Computed values

formula; space group; system; experiment; functional; remark; E_form [eV per atom]
Nb11Ta; Immm, no. 71; -; -; DFT-r2SCAN; -; 0.00
AuSr2; C2/m, no. 12; -; -; r2SCAN+rVV10; -; -0.54
La3Ni3RhGe4; Immm, no. 71; random mixed crystal; -; DFT-r2SCAN; -; -0.79
Hg(PF6)I; P1; -; -; r2SCAN+rVV10; -; -2.26
AgF5Ni; C2/c, no. 15; -; -; r2SCAN+U; -; -1.65
AgBaTe3Y; Cmcm, no. 63; -; -; r2SCAN+rVV10; -; -1.49
AcH2NO5; P21, no. 4; -; -; r2SCAN+rVV10; -; -1.69
Cu2ZnSiSe3S; Pmn21, no. 31; random mixed crystal; -; DFT-r2SCAN; -; -0.53
Al3YC3; R-3m, no. 166; random mixed crystal; -; DFT-r2SCAN; The cell didn't keep the structure that is given, since its atoms moved up to 1.2 Å from their sites, so its values are those of a distorted form; -0.13
Nb0.75Mo0.25Pt; Pmma, no. 51; random mixed crystal; -; DFT-r2SCAN; -; -0.62
PdTe; R-3m, no. 166; -; PdTe (kotulskite, P63/mmc): formation enthalpy = -37.7 kJ/mol (298.15 K); r2SCAN+rVV10; -; -0.30
Mg3S2Se; Immm, no. 71; -; -; DFT-r2SCAN; -; -1.59
beta-NOTa; -; -; -; DFT-r2SCAN; -; -2.18
LaLu0.625Sc0.375O3; Pnma, no. 62; random mixed crystal; -; DFT-r2SCAN; -; -3.79
CaZn3.7Ni1.3; P6/mmm, no. 191; random mixed crystal; -; DFT-r2SCAN; -; -0.26
Sr6AgN; C2/m; -; -; r2SCAN+rVV10; -; -0.27